Calculated properties

Calculations on HfTiCSb [P-6m2] (on the lattice of HfZrCSb) with DFT-r2SCAN yield a bulk resistivity at room temperature of 45.4 μΩ cm. With HSE06+D3(BJ), we obtain for trigonal HfV2S4Se2 [P-3m1] (remark: doubtful) a theoretical band gap of 0.35 eV. Calculations on monoclinic Zr2Co2Zn [C2/m] with SOGGA yield a volume of 15.1 Å³/atom. Calculations on orthorhombic YPdAl2 [Cmcm] with DFT-PBEsol yield a mean density of states in a window of roughly ±0.2 eV centred on E_F of 0.493 states/eV per atom, an isotropic shear modulus μ (Hill approximation) of 51.83 GPa, a Young's modulus E in the Hill approximation of 132.5 GPa, a Poisson's ratio (Voigt–Reuss–Hill average) of 0.278, a longitudinal acoustic velocity (polycrystalline average) of 5.501 km/s and a polycrystalline transverse sound velocity of 3.050 km/s.